Computed values

* Er3 In1 N1 (Pm3̄m, no. 221): r²SCAN modulus of rigidity (G) 76 GPa, E 181 GPa
* Mn6AlGe (Cmmm): r²SCAN modulus of rigidity (G) 85 GPa, E 205 GPa
* Ge7 Ir3 (Im3̄m, no. 229): r²SCAN modulus of rigidity (G) 100 GPa, E 250 GPa
* As2 Ba1 Co2 O8 (R3̄, no. 148): r²SCAN+U modulus of rigidity (G) 41 GPa, E 102 GPa
* Ca1 H1 Na1 O4 Si1 (P2₁, no. 4): r²SCAN modulus of rigidity (G) 48 GPa, E 122 GPa
* Nb2 S1 Te2 (P2₁/m, no. 11): r²SCAN+rVV10 modulus of rigidity (G) 23 GPa, E 57 GPa
* Nb2S3 (P21/m): r²SCAN modulus of rigidity (G) 49 GPa, E 124 GPa
* B2 Ru5 Si1 Zr2 (P4/mbm, no. 127): r²SCAN modulus of rigidity (G) 135 GPa, E 346 GPa
* Ge1 Rh1 Te1 (Pbca, no. 61): r²SCAN+rVV10 modulus of rigidity (G) 80 GPa, E 198 GPa
* Ge1 O6 Si2 (C2/c, no. 15): GGA-PBEsol modulus of rigidity (G) 16 GPa, E 33 GPa
* Ge1 K1 Nd1 S4 (P2₁, no. 4): r²SCAN modulus of rigidity (G) 14 GPa, E 35 GPa
* PdCr7N16 (P-6m2): r²SCAN modulus of rigidity (G) 131 GPa, E 310 GPa
* Ca1 Co2 O4 (Pmmn, no. 59): r²SCAN+U modulus of rigidity (G) 79 GPa, E 204 GPa
* Ga7 Ni3 (Im3̄m, no. 229): r²SCAN modulus of rigidity (G) 64 GPa, E 163 GPa
* Fe11Ti5O24 (P1): r²SCAN modulus of rigidity (G) 77 GPa, E 206 GPa
* Cu2 Ge2 Y1 (I4/mmm, no. 139): r²SCAN modulus of rigidity (G) 61 GPa, E 155 GPa
* Cu8 Li3 (P1̄, no. 2): r²SCAN modulus of rigidity (G) 41 GPa, E 108 GPa
* monoclinic CoSb₂ (P2₁/c, no. 14): r²SCAN modulus of rigidity (G) 73 GPa, E 179 GPa
* Bi2 In1 S4 (R3̄m, no. 166): r²SCAN+rVV10 modulus of rigidity (G) 14 GPa, E 36 GPa
* Mg1 Ni1 Ti1 (P4/nmm, no. 129): r²SCAN modulus of rigidity (G) 43 GPa, E 110 GPa
* Ca5 Ge2 N6 (C2/c, no. 15): r²SCAN+rVV10 modulus of rigidity (G) 44 GPa, E 114 GPa
* ErBiTe3 (R3m): r²SCAN+rVV10 modulus of rigidity (G) 20 GPa, E 49 GPa
* elpasolite Rb₂NaSmF₆: r²SCAN modulus of rigidity (G) 20 GPa, E 52 GPa
* olivine-type NaTbGeO₄: r²SCAN modulus of rigidity (G) 47 GPa, E 122 GPa